Calculated properties

potassium sulfhydrate (KHS) in P21/m, no. 11
functional: evGW0@r2SCAN
calculated bandgap energy: 6.23 eV